MgVSi2O6 (space group C2/c), interstitial He
functional: BEEF-vdW
net spin moment change of the simulation cell after inserting one helium atom: 0.00 μB

orthorhombic MoYO3 (space group Pnma)
functional: r2SCAN+rVV10
G: 73 GPa
Young's modulus: 195 GPa

rhombohedral GaZnPS (space group R3m)
functional: DFT (r2SCAN)
high-frequency relative permittivity: 7.23

triclinic TaZr8Y7N16 (space group P-1)
functional: DFT (r2SCAN)
magnetic moment per atom: 0.0 μB per atom